DFT results

SnHf<sub>2</sub>SiO<sub>8</sub> (I-4m2)
functional: DFT (PBEsol)
conduction-band effective mass: 0.53 m₀